With WC, we obtain for Cd4Se3S [P-43m] a computed band gap E_g of 0.49 eV. Calculations on B2 YZn [#221] with GGA-PBE yield an a-axis lattice constant of 3.575 angstrom, a mass density of 5.605 g/cm³, an average nearest-neighbour interatomic distance of 3.096 angstrom and a mean interatomic distance between yttrium and its 8 nearest neighbouring atoms of 3.096 angstrom. In the lab, it shows a = 3.558 Å (β' (ordered beta-brass type), single crystal, 4.2 K, X-ray diffraction). Calculations on the (100) orthorhombic Cs₂Se₃ surface [#36] (12.2 Å thick film) with PW91 yield an electron affinity χ of 3.56 eV. With HSE06+D3(BJ), we obtain for rhombohedral boron subphosphide (B₆P) [#166] a computed largest energy gap near the Fermi level of 3.223 eV and a computed energy gap between occupied and unoccupied states of 3.223 eV. In the lab, it shows a band gap of 3.3 eV (boron carbide type, 300 K, indirect, E perpendicular to c, optical absorption). With r²SCAN, we obtain for a Nb substitutional on Ti (Nb_Ti) in orthorhombic Ti₄GaAl₃ [#47] (1 in every 16 substituted) an electronic density of states near the Fermi level (within about 0.4 eV) of 0.726 states/eV per atom. With r²SCAN, we obtain for a Pb substitutional on Mg (Pb_Mg) in B2 MgSc (1 in every 16 substituted) an a-axis lattice constant of 3.594 angstrom, an average distance from the dopant site to its 8 nearest neighbors of 3.138 angstrom and a relative change in volume per atom of -0.336 %. Calculations on the (110) tetragonal CoPtPdNi surface [#99] (3.8 Å thick film) with GGA-PBEsol yield a γ_surf of 2.30 J m⁻². Calculations on an Al substitutional on W (Al_W) in hexagonal MoWS₄ [#187] (+1.6% biaxial strain in the (0001) plane, 1/4 doping) with PET-OMat-S (machine-learned potential) (remark: doubtful: it includes the strain energy of another functional's geometry) yield a substitutional energy of 2.41 eV. With r²SCAN, we obtain for the (001) monoclinic copper(II) fluoride surface (4.7 Å thick film) a vacuum work function of 7.70 eV. Calculations on NbWO4 [Cmmm] with GGA-PBE (remark: without LO-TO splitting) yield a highest Γ-point phonon frequency of 662 1/cm. Calculations on an As substitutional on P (As_P) in trigonal palladium thiophosphate (Pd₃P₂S₈) [#164] (1 in every 4 substituted) with HSE06@PBE yield a computed largest energy gap near the Fermi level of 2.526 eV and a computed energy gap between occupied and unoccupied states of 2.526 eV. Experimentally, undoped Pd3P2S8 (trigonal, P-3m1) has an optical gap of 2.2 eV (approximate). With GGA-PBEsol, we obtain for the (101) surface of Cu2Al3 [I4/mmm] (5.4 Å film) a γ_surf of 1.34 J m⁻². Calculations on TiGeSi [C2/c] with DFT-LDA (remark: doubtful: it includes the strain energy of another functional's geometry) yield a formation energy of -0.52 eV atom⁻¹. Calculations on the (110) surface of zinc-blende GaSb [F-43m] (12.8 Å film) with DFT-LDA yield an ionisation energy of 4.65 eV. When it is measured, the ionisation energy is 4.76 eV (single crystal, (110) face, photoelectric threshold). With SevenNet-l3i5+D3(BJ) (machine-learned potential), we obtain for the (010) surface of YF3 [Pnma] (10.4 Å film) a γ_surf of 0.66 J m⁻². Calculations on a 2D slab of orthorhombic Sn₂S₃Se [#26] (1 ML) with HSE06@PBE yield a computed band gap E_g of 1.78 eV. With PBE0@PBE, we obtain for cubic gallium nitride a computed lowest direct bandgap of 3.869 eV. As measured, it has a band gap of 3.27 eV (zinc-blende, approximate value). With GGA-PBE, we obtain for the neutral Co vacancy (V_Co) in delafossite PdCoO₂ (periodic cell with 28 atoms) a spin polarization near E_F of -15.05 %, a total spin magnetic moment of the cell of 2.166 μ_B and a max. atomic spin moment m_s of 0.204 μ_B. Calculations on a N substitutional on O (N_O) (site 2 of 4) in monoclinic HfZr₂TiO₈ [#3] (1 in every 32 substituted) with r²SCAN yield a substitutional energy of 5.55 eV. With PBE+D3, we obtain for a 2D slab of orthorhombic HAlO₂ [#36] (3 layers thick) an ionisation energy of 5.73 eV. Calculations on the neutral Ge vacancy (V_Ge) (site 5 of 5) in trigonal Ge₅Si₃ [#156] (periodic cell with 32 atoms) with GGA-PBE yield a total spin magnetic moment of the cell of 0.088 μ_B and a max. atomic spin moment m_s of 0.009 μ_B. With HSE06@PBE, we obtain for the (112̄0) rhombohedral Cd₂SSe surface [#160] (8.4 Å thick film) an ionisation energy of 6.43 eV. Calculations on rhombohedral La₂GaAlO₆ [#148] with MACE-MPA-0 (machine-learned potential) yield a formation energy of -3.15 eV atom⁻¹. Calculations on a 2D slab of 6H-cadmium iodide [#164] (2 layers thick) with HSE06+D3(BJ) yield an electron affinity χ of 3.63 eV. With r²SCAN, we obtain for the neutral Hf vacancy (V_Hf) in cubic Hf₃ZrN₄ [#221] (32-atom supercell, referenced to the pure elements) (remark: doubtful) a defect formation energy of 1.80 eV. With Stillinger-Weber (force field), we obtain for trigonal HgZnSeTe [#156] a polycrystalline shear modulus in the Voigt-Reuss-Hill approximation of 20.72 GPa, a Young's modulus (Voigt–Reuss–Hill average) of 55.04 GPa, an elastic stiffness c11 of 78.54 GPa, an elastic stiffness c12 of 39.67 GPa, an elastic stiffness c13 of 38.27 GPa and an elastic stiffness c33 of 91.98 GPa. With r²SCAN, we obtain for a sheet of LiOH an ionisation energy of 5.45 eV. Calculations on a 2D slab of rhombohedral BiSbSTe₂ [#160] (2 layers thick) with PBE+D3(BJ) (remark: doubtful) yield an electron affinity χ of 5.45 eV. Calculations on the neutral Sn vacancy (V_Sn) in monoclinic Ge₅Sn [#10] (periodic cell with 24 atoms) with GGA-PBEsol yield an electronic density of states near the Fermi level (within about 0.4 eV) of 0.211 states/eV per atom. With r²SCAN+SOC, we obtain for a (101̄0) thin film of CaLi₂ (t ≈ 11 Å, outermost Ca atoms replaced with Sr) a vacuum work function of 2.55 eV. Calculations on the (100) ferroelectric orthorhombic hafnium oxide surface (7.8 Å thick film) with AM05 yield an ionisation energy of 7.02 eV. With revPBE, we obtain for O substituting for N in rock-salt ScN [Fm-3m] (12.5% O) a computed energy gap between occupied and unoccupied states of 0.000 eV.